Simulation summary

1. Ca2Zn5Al (Cmcm): DFT (r2SCAN) bandwidth of hyperbolic dispersion 0.00 eV, mean ε2 over 800–2500 nm (interband only, no Drude term) 50
2. Ca₂Pt₄Si₃As (P-4m2): DFT (r2SCAN) bandwidth of hyperbolic dispersion 0.00 eV, mean ε2 over 800–2500 nm (interband only, no Drude term) 38